Relaxed structures from a DFT study of P on Sb's site at the Sb core of the 90° Shockley partial in GaSb (F-43m)

They can include metastable forms and reference structures, such as a clean host or a free molecule. Learned potentials proposed many of the starting structures, and made any amorphous part.

The defect in the dipole's cell (Ga288PSb287, charge +2), relaxed in r2SCAN:
576
Lattice="21.2393 -21.3152 0.0118 23.7565 21.3152 -0.032 0 0 17.3492" pbc="T T T"
Sb 22.117 -18.206 0.012
Ga 24.597 -17.308 0.012
Sb 24.484 -14.651 0.008
Sb 16.967 -14.645 0.009
Ga 19.476 -13.753 0.012
Ga 26.953 -13.719 0.002
Sb 11.882 -11.098 0.021
Sb 19.44 -11.089 0.009
Sb 26.919 -11.077 -0.001
Ga 21.948 -10.207 0.006
Sb 29.427 -7.568 -0.005
Sb 21.983 -7.545 0.007
Ga 24.491 -6.658 0.003
Ga 31.918 -6.709 0.011
Ga 9.309 -6.624 0.017
Ga 16.983 -6.647 0
Sb 9.216 -3.955 0.018
Sb 17.108 -3.984 -0.005
Sb 24.617 -3.995 0.004
Ga 34.559 -3.346 0.013
Ga 4.145 -3.104 0.018
Ga 19.659 -3.107 0.001
Ga 27.128 -3.101 -0.004
Sb 20.013 -0.457 0.001
Ga 1.224 0.45 0.029
Sb 38.344 3.038 -0.009
Sb 22.86 3.105 -0.003
Sb 15.523 3.231 0
Ga 25.383 4.01 -0.005
Ga 40.836 4.008 -0.015
Ga 17.999 4.059 0
Sb 33.098 6.602 0.025
Sb 18.069 6.694 0.006
Sb 25.504 6.669 -0.001
Ga 28.026 7.547 0.002
Ga 35.628 7.521 -0.006
Ga 20.555 7.565 -0.003
Sb 13.123 10.186 -0.016
Sb 20.577 10.212 0.003
Sb 28.066 10.212 -0.001
Ga 15.594 11.085 0.003
Ga 23.065 11.107 -0.006
Ga 30.585 11.095 0.012
Sb 15.561 13.735 0.038
Sb 23.023 13.765 -0.01
Sb 30.559 13.768 -0.004
Ga 18.05 14.571 -0.01
Ga 25.517 14.655 -0.012
Sb 25.4 17.316 -0.019
Sb 3.766 -0.446 0.095
Ga 8.597 0.432 0.08
Ga 33.073 3.908 0.071
Ga 14.953 0.669 0.333
Sb 34.994 -0.739 0.65
Ga 12.661 0.659 1.338
Sb 37.62 -0.673 1.91
Sb 13.232 -3.861 2.006
Sb 11.879 3.151 2.025
Sb 30.625 -11.103 2.147
Ga 13.175 -6.553 2.097
Sb 28.338 -4.02 2.149
Ga 15.861 -3.047 2.144
Sb 31.106 -0.505 2.114
Sb 23.733 -0.444 2.15
Ga 26.283 0.459 2.091
Ga 42.501 0.468 2.133
Ga 7.034 4.054 2.121
Ga 14.294 4.144 2.132
Ga 9.418 7.584 2.102
Sb 21.617 17.291 2.131
Ga 24.097 18.191 2.138
Sb 18.382 -18.196 2.174
Ga 20.873 -17.294 2.18
Sb 20.746 -14.641 2.176
Sb 28.185 -14.623 2.153
Ga 15.653 -13.799 2.178
Ga 23.24 -13.756 2.173
Sb 15.65 -11.109 2.171
Sb 23.199 -11.098 2.17
Ga 33.125 -10.289 2.162
Ga 10.624 -10.166 2.194
Ga 18.172 -10.209 2.18
Ga 25.689 -10.204 2.171
Sb 33.114 -7.665 2.163
Sb 25.718 -7.55 2.169
Sb 10.637 -7.467 2.181
Sb 18.212 -7.535 2.186
Ga 20.739 -6.658 2.178
Ga 28.213 -6.676 2.161
Sb 5.452 -3.969 2.194
Sb 20.87 -3.992 2.185
Ga 37.999 -3.287 2.17
Ga 30.845 -3.164 2.165
Ga 23.398 -3.095 2.169
Ga 7.964 -3.027 2.228
Sb 16.412 -0.429 2.243
Ga 18.905 0.449 2.202
Ga 5.077 0.456 2.247
Sb 4.593 3.101 2.17
Sb 19.153 3.107 2.172
Sb 26.64 3.106 2.151
Ga 36.936 3.846 2.155
Ga 21.65 4 2.168
Ga 29.211 3.964 2.158
Sb 29.298 6.64 2.162
Sb 36.885 6.559 2.152
Sb 21.767 6.657 2.168
Sb 14.351 6.757 2.17
Ga 31.842 7.503 2.206
Ga 16.843 7.579 2.167
Ga 24.266 7.56 2.167
Sb 16.841 10.219 2.173
Sb 24.307 10.221 2.167
Sb 31.87 10.199 2.18
Ga 19.329 11.085 2.169
Ga 26.813 11.113 2.166
Sb 19.288 13.732 2.17
Sb 26.788 13.779 2.161
Ga 21.762 14.637 2.158
Ga 29.298 14.678 2.168
Sb 23.765 20.853 2.153
Ga 35.591 -6.819 2.276
Sb 35.552 -4.193 2.316
Sb 34.298 2.977 2.276
Sb 7.667 -0.362 2.412
Ga 33.562 0.401 2.581
Sb 12.671 -0.379 3.871
Ga 12.075 -2.978 4.227
Sb 41.22 -0.468 4.241
Ga 29.88 0.442 4.238
Ga 38.645 0.447 4.192
Ga 10.678 4.098 4.226
Sb 22.121 -18.204 4.348
Sb 16.967 -14.653 4.342
Sb 24.475 -14.655 4.343
Ga 19.477 -13.761 4.343
Ga 26.956 -13.77 4.337
Sb 19.445 -11.099 4.341
Sb 26.903 -11.123 4.336
Ga 29.386 -10.258 4.321
Ga 14.393 -10.163 4.329
Ga 21.953 -10.215 4.339
Sb 21.991 -7.554 4.338
Sb 29.382 -7.625 4.33
Sb 14.413 -7.467 4.303
Ga 31.883 -6.859 4.332
Ga 24.494 -6.658 4.335
Sb 31.886 -4.242 4.329
Sb 24.629 -4 4.327
Ga 4.107 -3.12 4.347
Ga 27.14 -3.112 4.317
Sb 27.392 -0.456 4.299
Ga 1.241 0.458 4.325
Sb 15.442 3.103 4.278
Sb 22.874 3.106 4.334
Sb 38.316 3.091 4.315
Sb 8.203 3.221 4.323
Ga 17.926 3.993 4.33
Ga 25.4 4.005 4.324
Ga 40.839 4.002 4.304
Sb 10.653 6.729 4.257
Sb 18.033 6.652 4.336
Sb 25.519 6.671 4.33
Ga 20.527 7.531 4.333
Ga 35.63 7.499 4.332
Ga 13.129 7.594 4.338
Ga 28.042 7.559 4.327
Sb 13.116 10.217 4.342
Sb 20.559 10.185 4.333
Sb 28.09 10.234 4.329
Ga 23.047 11.093 4.333
Ga 30.614 11.139 4.339
Sb 23.009 13.753 4.328
Sb 30.621 13.83 4.33
Ga 18.053 14.589 4.349
Ga 25.502 14.641 4.325
Sb 25.37 17.3 4.311
Ga 20.401 18.195 4.311
Ga 24.601 -17.306 4.35
Sb 11.883 -11.113 4.353
Ga 16.959 -6.61 4.352
Ga 9.389 -6.505 4.358
Sb 39.209 -4.079 4.365
Sb 17.054 -3.935 4.364
Sb 9.41 -3.792 4.36
Ga 19.628 -3.084 4.351
Sb 3.751 -0.459 4.35
Sb 19.993 -0.434 4.423
Ga 15.156 0.43 4.392
Ga 22.545 0.453 4.358
Sb 30.44 3.057 4.353
Sb 33.097 6.577 4.399
Ga 15.618 11.031 4.367
Sb 15.599 13.658 4.409
Ga 34.296 -3.299 4.514
Ga 33.066 3.875 4.453
Ga 8.783 0.653 4.681
Sb 33.811 -0.707 5.053
Ga 11.068 0.642 5.691
Sb 31.161 -0.675 6.256
Sb 37.668 -0.511 6.429
Ga 42.487 0.455 6.414
Sb 11.825 3.132 6.374
Ga 9.427 7.57 6.445
Sb 18.356 -18.205 6.512
Ga 20.854 -17.308 6.516
Sb 20.734 -14.65 6.517
Sb 28.182 -14.615 6.522
Ga 23.23 -13.768 6.515
Ga 15.702 -13.745 6.51
Sb 15.674 -11.073 6.495
Sb 23.186 -11.11 6.512
Sb 30.628 -11.108 6.488
Ga 33.117 -10.257 6.523
Ga 10.625 -10.176 6.522
Ga 18.194 -10.197 6.508
Ga 25.677 -10.222 6.502
Sb 25.699 -7.57 6.506
Sb 33.108 -7.631 6.531
Sb 10.636 -7.477 6.522
Sb 18.232 -7.533 6.503
Ga 20.756 -6.656 6.505
Ga 28.194 -6.715 6.502
Ga 13.17 -6.557 6.492
Sb 28.264 -4.07 6.504
Sb 5.418 -4 6.51
Sb 20.895 -3.996 6.502
Sb 13.219 -3.863 6.479
Ga 30.753 -3.275 6.48
Ga 37.957 -3.176 6.512
Ga 7.922 -3.053 6.507
Ga 23.428 -3.102 6.503
Sb 23.761 -0.452 6.515
Ga 26.271 0.473 6.494
Sb 4.591 3.115 6.509
Sb 19.126 3.102 6.507
Sb 26.625 3.117 6.502
Ga 14.309 4.002 6.464
Ga 21.639 3.988 6.497
Ga 29.176 3.999 6.494
Ga 37.039 3.983 6.524
Ga 7.044 4.065 6.519
Sb 14.331 6.652 6.487
Sb 21.759 6.65 6.503
Sb 29.286 6.664 6.504
Sb 36.95 6.652 6.501
Ga 16.818 7.526 6.512
Ga 24.262 7.547 6.497
Ga 31.826 7.528 6.54
Sb 16.841 10.168 6.535
Sb 24.3 10.21 6.5
Sb 31.864 10.214 6.514
Ga 19.327 11.054 6.504
Ga 26.807 11.096 6.497
Sb 19.298 13.7 6.501
Sb 26.774 13.761 6.493
Ga 21.763 14.641 6.497
Ga 29.283 14.652 6.492
Sb 21.648 17.301 6.487
Ga 24.122 18.203 6.487
Sb 23.794 20.867 6.461
Ga 35.594 -6.803 6.582
Sb 35.561 -4.174 6.65
Ga 15.814 -3.009 6.553
Sb 7.333 -0.435 6.614
Ga 4.852 0.453 6.556
Ga 18.678 0.457 6.58
Sb 34.52 3.052 6.634
Sb 16.077 -0.347 6.736
Ga 35.242 0.481 6.939
Sb 11.064 -0.414 8.207
Ga 30.154 0.444 8.544
Ga 38.905 0.434 8.547
Sb 14.446 -7.516 8.639
Ga 11.72 -3.01 8.552
Sb 27.566 -0.459 8.596
Sb 41.385 -0.47 8.622
Sb 30.478 3.087 8.637
Ga 10.692 4.081 8.559
Sb 10.645 6.709 8.612
Sb 22.115 -18.207 8.687
Ga 24.595 -17.31 8.687
Sb 24.482 -14.652 8.683
Sb 16.97 -14.639 8.685
Ga 19.479 -13.75 8.687
Ga 26.951 -13.72 8.678
Sb 11.883 -11.102 8.696
Sb 19.442 -11.086 8.684
Sb 26.917 -11.078 8.675
Ga 14.404 -10.196 8.668
Ga 21.951 -10.205 8.681
Ga 29.411 -10.213 8.657
Sb 29.429 -7.568 8.672
Sb 21.987 -7.543 8.682
Ga 24.496 -6.656 8.678
Ga 31.921 -6.709 8.695
Ga 9.308 -6.624 8.69
Ga 16.984 -6.647 8.674
Sb 31.972 -4.058 8.696
Sb 39.201 -4.108 8.656
Sb 9.213 -3.956 8.691
Sb 17.11 -3.983 8.668
Sb 24.632 -3.994 8.683
Ga 4.139 -3.106 8.696
Ga 19.662 -3.106 8.672
Ga 27.15 -3.102 8.682
Sb 20.014 -0.456 8.674
Ga 1.222 0.449 8.706
Ga 22.529 0.456 8.657
Sb 8.267 3.108 8.659
Sb 22.86 3.105 8.67
Sb 38.347 3.058 8.68
Sb 15.523 3.232 8.675
Ga 25.385 4.009 8.668
Ga 40.842 4.016 8.664
Ga 17.997 4.064 8.678
Sb 33.103 6.59 8.702
Sb 18.065 6.7 8.688
Sb 25.504 6.668 8.672
Ga 28.027 7.545 8.675
Ga 35.629 7.516 8.67
Ga 13.133 7.551 8.651
Ga 20.553 7.565 8.673
Sb 13.123 10.179 8.66
Sb 20.574 10.213 8.68
Sb 28.066 10.212 8.672
Ga 15.607 11.047 8.703
Ga 23.062 11.109 8.67
Ga 30.585 11.093 8.684
Sb 15.579 13.684 8.746
Sb 23.021 13.768 8.668
Sb 30.558 13.766 8.669
Ga 18.054 14.567 8.66
Ga 25.515 14.656 8.664
Sb 25.392 17.316 8.663
Ga 20.396 18.179 8.66
Sb 3.764 -0.447 8.772
Ga 8.595 0.43 8.755
Ga 33.081 3.892 8.752
Ga 34.469 -3.268 8.892
Ga 14.952 0.67 9.008
Sb 34.994 -0.688 9.371
Ga 12.661 0.659 10.014
Sb 37.632 -0.672 10.584
Sb 13.231 -3.861 10.679
Sb 11.879 3.15 10.701
Sb 28.186 -14.622 10.828
Ga 23.24 -13.755 10.849
Sb 15.65 -11.108 10.846
Sb 23.199 -11.098 10.846
Sb 30.627 -11.101 10.822
Ga 33.127 -10.286 10.835
Ga 25.69 -10.203 10.848
Sb 33.117 -7.661 10.846
Sb 25.719 -7.55 10.846
Ga 28.215 -6.674 10.839
Ga 13.175 -6.553 10.77
Ga 37.999 -3.289 10.846
Ga 23.399 -3.095 10.841
Ga 15.861 -3.047 10.816
Sb 31.119 -0.503 10.801
Sb 23.736 -0.443 10.823
Ga 26.288 0.459 10.766
Ga 42.504 0.469 10.815
Sb 4.594 3.102 10.845
Sb 19.153 3.107 10.846
Sb 26.641 3.106 10.825
Ga 36.932 3.847 10.848
Ga 21.65 4 10.842
Ga 29.211 3.965 10.834
Ga 7.034 4.055 10.796
Ga 14.293 4.144 10.809
Sb 29.299 6.641 10.836
Sb 36.884 6.559 10.832
Sb 21.767 6.657 10.843
Sb 14.351 6.756 10.848
Ga 9.419 7.585 10.777
Ga 24.266 7.56 10.84
Sb 24.307 10.222 10.84
Ga 19.329 11.086 10.849
Ga 26.813 11.113 10.839
Sb 19.287 13.732 10.847
Sb 26.788 13.779 10.836
Ga 21.761 14.637 10.839
Ga 29.298 14.677 10.841
Sb 21.617 17.291 10.845
Ga 24.097 18.19 10.832
Sb 23.767 20.853 10.833
Sb 18.382 -18.195 10.854
Ga 20.874 -17.294 10.857
Sb 20.747 -14.64 10.852
Ga 15.653 -13.798 10.854
Ga 10.624 -10.166 10.867
Ga 18.172 -10.209 10.854
Sb 10.637 -7.467 10.854
Sb 18.212 -7.534 10.86
Ga 20.74 -6.658 10.851
Sb 5.452 -3.969 10.87
Sb 20.871 -3.991 10.857
Sb 28.341 -4.019 10.854
Ga 30.847 -3.161 10.89
Ga 7.964 -3.027 10.903
Sb 16.412 -0.429 10.916
Ga 18.904 0.449 10.874
Ga 5.077 0.456 10.922
Ga 31.843 7.503 10.877
Ga 16.843 7.579 10.859
Sb 16.842 10.218 10.883
Sb 31.87 10.199 10.852
Ga 35.593 -6.81 10.958
Sb 34.292 2.979 10.978
Sb 35.556 -4.183 11.109
Sb 7.667 -0.362 11.088
Ga 33.569 0.401 11.315
Sb 12.672 -0.38 12.546
Ga 12.076 -2.978 12.9
Sb 41.211 -0.466 12.92
Ga 29.882 0.443 12.919
Ga 38.629 0.425 12.882
Ga 10.678 4.103 12.901
Sb 10.655 6.735 12.933
Sb 22.125 -18.203 13.024
Ga 24.604 -17.304 13.026
Sb 16.964 -14.656 13.017
Sb 24.477 -14.654 13.018
Ga 19.474 -13.764 13.018
Ga 26.958 -13.768 13.012
Sb 11.883 -11.109 13.028
Sb 19.443 -11.101 13.016
Sb 26.907 -11.121 13.012
Ga 29.391 -10.255 12.998
Ga 14.393 -10.161 13.004
Ga 21.95 -10.216 13.014
Sb 21.988 -7.555 13.013
Sb 29.382 -7.623 13.007
Sb 14.412 -7.466 12.978
Ga 31.88 -6.855 13.016
Ga 24.49 -6.658 13.01
Ga 16.958 -6.609 13.026
Ga 9.39 -6.504 13.032
Sb 31.942 -4.242 13.04
Sb 24.615 -4 13.005
Sb 17.051 -3.935 13.036
Sb 9.412 -3.791 13.033
Ga 4.114 -3.119 13.026
Ga 19.625 -3.085 13.022
Ga 27.12 -3.11 13.002
Sb 3.754 -0.457 13.027
Sb 27.392 -0.454 12.977
Ga 1.245 0.459 13.002
Ga 22.543 0.453 13.03
Sb 15.443 3.101 12.953
Sb 22.874 3.105 13.007
Sb 30.436 3.06 13.032
Sb 38.314 3.076 13.002
Sb 8.205 3.224 12.998
Ga 17.928 3.988 13.008
Ga 25.399 4.006 12.997
Ga 40.834 3.997 12.983
Sb 18.037 6.644 13.018
Sb 25.519 6.671 13.003
Ga 20.529 7.531 13.009
Ga 35.629 7.505 13.008
Ga 13.131 7.6 13.015
Ga 28.042 7.56 13
Sb 13.118 10.225 13.017
Sb 20.562 10.185 13.01
Sb 28.091 10.234 13.002
Ga 23.05 11.091 13.009
Ga 30.614 11.141 13.011
Sb 23.011 13.75 13.005
Sb 30.622 13.831 13.003
Ga 18.047 14.594 13.02
Ga 25.504 14.64 13.002
Sb 25.378 17.299 12.994
Ga 20.36 18.197 13.016
Sb 39.155 -4.078 13.072
Sb 19.993 -0.436 13.095
Ga 15.157 0.429 13.066
Ga 33.055 3.897 13.136
Sb 33.092 6.593 13.078
Ga 15.606 11.072 13.066
Sb 15.58 13.712 13.121
Ga 34.386 -3.37 13.398
Ga 8.784 0.656 13.356
Sb 33.823 -0.748 13.785
Ga 11.07 0.643 14.366
Sb 31.151 -0.691 14.937
Sb 11.826 3.133 15.049
Sb 37.612 -0.558 15.098
Ga 42.485 0.455 15.087
Ga 14.31 4.002 15.138
Ga 9.438 7.592 15.119
Sb 23.793 20.869 15.136
Sb 18.359 -18.206 15.186
Ga 20.856 -17.307 15.191
Sb 20.733 -14.651 15.191
Sb 28.194 -14.602 15.197
Ga 23.23 -13.769 15.189
Ga 15.702 -13.743 15.184
Sb 15.673 -11.072 15.169
Sb 23.185 -11.111 15.186
Sb 30.651 -11.08 15.163
Ga 10.625 -10.172 15.197
Ga 18.193 -10.197 15.182
Ga 25.675 -10.224 15.177
Ga 33.145 -10.215 15.197
Sb 25.693 -7.573 15.181
Sb 33.149 -7.577 15.204
Sb 10.636 -7.474 15.197
Sb 18.23 -7.533 15.178
Ga 20.753 -6.657 15.18
Ga 28.186 -6.719 15.177
Ga 13.171 -6.556 15.167
Sb 28.25 -4.076 15.178
Sb 5.426 -4.001 15.185
Sb 20.884 -3.997 15.176
Sb 13.22 -3.863 15.154
Ga 30.738 -3.291 15.155
Ga 37.756 -3.258 15.195
Ga 7.928 -3.051 15.181
Ga 23.412 -3.101 15.177
Ga 15.814 -3.01 15.228
Sb 23.756 -0.452 15.188
Ga 4.857 0.458 15.231
Ga 26.263 0.477 15.166
Sb 4.597 3.121 15.184
Sb 19.129 3.095 15.182
Sb 26.621 3.12 15.177
Ga 21.641 3.986 15.171
Ga 29.171 4.004 15.17
Ga 37.037 3.991 15.199
Ga 7.051 4.075 15.194
Sb 21.762 6.649 15.177
Sb 14.331 6.652 15.161
Sb 29.283 6.668 15.179
Sb 36.95 6.658 15.176
Ga 16.817 7.529 15.186
Ga 24.265 7.545 15.171
Ga 31.82 7.541 15.216
Sb 16.841 10.174 15.209
Sb 24.304 10.208 15.175
Sb 31.862 10.223 15.189
Ga 19.328 11.059 15.179
Ga 26.81 11.095 15.172
Sb 19.293 13.705 15.175
Sb 26.777 13.76 15.168
Ga 21.76 14.637 15.171
Ga 29.285 14.651 15.166
Sb 21.644 17.297 15.162
Ga 24.119 18.205 15.162
Ga 35.594 -6.574 15.264
P 35.565 -4.164 15.323
Sb 7.336 -0.434 15.288
Ga 18.679 0.452 15.255
Sb 34.515 3.075 15.307
Sb 16.077 -0.349 15.41
Ga 35.227 0.514 15.626
Sb 11.066 -0.414 16.881
Ga 11.722 -3.009 17.228
Ga 30.141 0.443 17.211
Ga 38.882 0.401 17.202
Ga 10.693 4.085 17.232
Ga 14.404 -10.195 17.343
Ga 29.414 -10.212 17.33
Sb 14.445 -7.515 17.315
Sb 32.016 -4.063 17.332
Sb 39.148 -4.109 17.304
Sb 27.554 -0.458 17.268
Sb 41.374 -0.47 17.29
Ga 22.527 0.456 17.332
Sb 8.269 3.111 17.333
Sb 30.474 3.087 17.309
Sb 10.647 6.714 17.286
Ga 13.134 7.556 17.324
Ga 20.355 18.18 17.306
